| Crystal | System | Functional | Remark | Thermodynamic energy threshold E_thr at 0 K [eV] |
|---|---|---|---|---|
| the gas-phase dissociative ionization e⁻ + n-C3F7OCF=CF2 → n-C3F7⁺ + CF2CFO + 2 e⁻ | parent molecule: perfluoro(propyl vinyl ether) | B2GP-PLYP-D3(BJ)//ωB97X-D3(BJ) | this method's mean absolute error is over its lab check's limit | 11.23 |
| dissociative electron attachment to gas-phase TeH(NCO) forming NCO⁻ and TeH | - | B2GP-PLYP-D3(BJ)//ωB97X-D3(BJ) | not checked against measurements | -1.10 |
| the gas-phase ion-pair formation e⁻ + Te(OH)(OiPr) → Te(OH)⁻ + OiPr⁺ (rearranged) + e⁻ | - | PBE0-D3(BJ)//ωB97X-D3(BJ) | not checked against measurements | 6.22 |
| the gas-phase dissociative ionization e⁻ + IrO2 → IrO + O⁺ + 2 e⁻ | - | B2GP-PLYP-D3(BJ)//ωB97X-D3(BJ) | not checked against measurements; includes a large, rough spin-orbit shift; a ground state's spin is unsure | 19.42 |
| gas-phase DEA reaction TeF₅ + e⁻ → TeF₄⁻ + F | - | B2GP-PLYP-D3(BJ)//ωB97X-D3(BJ) | not checked against measurements | -0.47 |
| the gas-phase dissociative electron attachment e⁻ + SiH3(iPr-amd) → SiH2(iPr-amd)⁻ (rearranged) + H | iPr-amd: N,N'-diisopropylacetamidinato | r²SCAN-D4//ωB97X-D3(BJ) | not checked against measurements | 2.29 |
| dissociative electron attachment to gas-phase HfClBr yielding Br⁻ and HfCl | - | B2GP-PLYP-D3(BJ)//ωB97X-D3(BJ) | not checked against measurements; spin-contaminated | 1.37 |
| gas-phase dissociative ionization e⁻ + iPrCpH → iPrCp⁺ (rearranged) + H + 2 e⁻ | parent molecule: 1-isopropylcyclopentadiene | r²SCAN-D4//ωB97X-D3(BJ) | - | 10.25 |
| gas-phase dissociative electron attachment e⁻ + ZrCl3(SMe) → ZrCl3⁻ + SMe | - | B2GP-PLYP-D3(BJ)//ωB97X-D3(BJ) | not checked against measurements; a ground state's spin is unsure; spin-contaminated | 2.38 |
| gas-phase dissociative electron attachment e⁻ + ZrCp2Me → ZrCp2⁻ + CH3 | - | r²SCAN-D4//ωB97X-D3(BJ) | not checked against measurements | 2.16 |
| gas-phase ion-pair formation e⁻ + Si(nBu)Cl3 → SiCl3⁻ + nBu⁺ (rearranged) + e⁻ | - | PBE0-D3(BJ)//ωB97X-D3(BJ) | not checked against measurements | 7.99 |
| the gas-phase dissociative electron attachment e⁻ + SrH2 → SrH + H⁻ | - | PBE0-D3(BJ)//ωB97X-D3(BJ) | not checked against measurements | 1.68 |
| gas-phase dissociative electron attachment e⁻ + THF → C4H7O⁻ (SMILES [CH]1CCCO1) + H | parent molecule: tetrahydrofuran | CCSD(T)//ωB97X-D3(BJ) | not checked against measurements | 4.06 |
| gas-phase ion-pair formation e⁻ + TiCl(OEt) → Ti(OEt)⁺ + Cl⁻ + e⁻ | - | PBE0-D3(BJ)//ωB97X-D3(BJ) | not checked against measurements | 7.72 |
| gas-phase dissociative electron attachment e⁻ + n-Si4H10 → SiH3SiHSiH2SiH3⁻ + H | parent molecule: tetrasilane | ωB97M-V//ωB97X-D3(BJ) | not checked against measurements | 1.30 |
| the gas-phase dissociative electron attachment e⁻ + NiCl2(NCMe) → NiCl2⁻ + MeCN | NCMe: acetonitrile | B2GP-PLYP-D3(BJ)//ωB97X-D3(BJ) | not checked against measurements | -2.44 |